{"compound": "N,N'-dimethylacetamidinate (Me-amd) dissociation Al(Me-amd)Cl2* → AlCl2* + Me-amd* on Al/Ni-terminated NiAl(110)", "system": "Me-amd: N,N'-dimethylacetamidinate", "method": "optB88-vdW//rev-vdW-DF2", "remark": "the same calculation in rev-vdW-DF2 missed its lab check; the top lies below the separated reactants or products", "activation barrier from the adsorbed reactant [eV]": 0.42, "energy of the transition state relative to the gas-phase reactant [eV]": -1.24}
{"compound": "cubic CoAl", "space_group": "Pm-3m", "method": "r2SCAN", "remark": "run without spin, though r2SCAN would give the crystal moments", "bulk modulus (uniform strain with no internal relaxation) [GPa]": 198}